Q: What does r2SCAN+rVV10 give for a surface O atom (bonded to Ga, and to Si of the adsorbate; 0.5 Å below the adsorbate-free surface's top heavy atom) beside reacted Si2Cl6 (split into Cl5Si2 (on O and Zn) and Cl (on Ga)) on bare a-InGaZnO4 surface (coverage 0.86 per nm²) (remark: one small patch, and a learned potential made the glass; other products may be lower)?
A: The bond length O-Ga is 1.80 Å and the bond length O-Si (to the adsorbate) is 1.58 Å.